Computed values

Within r²SCAN-D4//ωB97X-D3(BJ), gaseous W(CO)(NO)⁺ (triplet, cation of: carbonyl(nitrosyl)tungsten) (remark: the singlet is spin-contaminated, so the true gap is probably about twice this; a ground state's spin is unsure) is found to have a triplet-to-singlet electronic energy change of 0.18 eV.
gaseous VOCl2⁻ (triplet, anion of: dichlorooxovanadium) was studied in ωB97M-V//ωB97X-D3(BJ) (remark: the singlet is spin-contaminated, so the true gap is probably about twice this), where its triplet-to-singlet electronic energy change equals 0.34 eV.
gaseous Se(iPr)⁺ (triplet, cation of: isopropylselenium) was studied in r²SCAN-D4//ωB97X-D3(BJ) (remark: the singlet is spin-contaminated, so the true gap is probably about twice this), where its triplet-to-singlet electronic energy change equals 0.34 eV.
Within ωB97M-V//ωB97X-D3(BJ), gaseous RuCl2(NH2)⁻ (triplet, anion of: amidodichlororuthenium) (remark: the singlet is spin-contaminated, so the true gap is probably about twice this) is found to have a triplet-to-singlet electronic energy change of 0.35 eV.
Within r²SCAN-D4//ωB97X-D3(BJ), gaseous NbF2⁻ (triplet, anion of: niobium difluoride) (remark: the singlet is spin-contaminated, so the true gap is probably about twice this) is found to have a triplet-to-singlet electronic energy change of 0.01 eV.
gaseous W(CO)(PH3) (name: carbonyl(phosphine)tungsten) was studied in r²SCAN-D4//ωB97X-D3(BJ) (remark: the singlet is spin-contaminated, so the true gap is probably about twice this), where its triplet-to-singlet electronic energy change equals 0.20 eV.
Within ωB97M-V//ωB97X-D3(BJ), gaseous Co(NH2)(chd) (name: amido(1,3-cyclohexadiene)cobalt) (remark: a ground state's spin is unsure) is found to have a triplet-to-singlet electronic energy change of 0.42 eV.
gaseous PdF2 (name: palladium difluoride) was studied in ωB97M-V//ωB97X-D3(BJ) (remark: the singlet is spin-contaminated, so the true gap may differ much; a ground state's spin is unsure), where its triplet-to-singlet electronic energy change equals 0.04 eV.